When YOTeI (P4/nmm) is calculated with r2SCAN+rVV10, the least plasma energy over polarisations is 0.02 eV, the share of sunlight that a flat surface absorbs is 67 %, the plasmonic quality −ε1/ε2 at 1550 nm is 4.94, the reflectance at 1550 nm is 67 % and the contrast of the reflectance between polarisations at 1550 nm is 79 points.
We ran r2SCAN+rVV10 on Cs2GeBrCl3 (Aem2) and found that its energy of formation is -1.7 eV/atom.
When orthorhombic TiO(OH)2 (Pbam) is calculated with r²SCAN, the net moment is 0.0 μB/atom.
When B2 CaTl is calculated with r²SCAN, the width of the hyperbolic range of photon energy is 0.00 eV, the chroma C* is 19, the lightness L* is 85, the redness a* is 5, the yellowness b* is 18 and the least plasma energy over polarisations is 6.68 eV.